## RuNb₂B₂ (P4/mnc)
DFT-r2SCAN results
formation energy: -0.69 eV per atom

## Ga₂Sr₃O₆ (Pa3̄), without spin polarization
DFT-r2SCAN results
formation energy: -2.67 eV per atom

## spinel CrLiGeO₄ (Imma)
DFT-HSE06 results
formation energy: -2.12 eV per atom

## Rb₂SiCl₆ (Fm3̄m)
r²SCAN+rVV10 results
formation energy: -1.86 eV per atom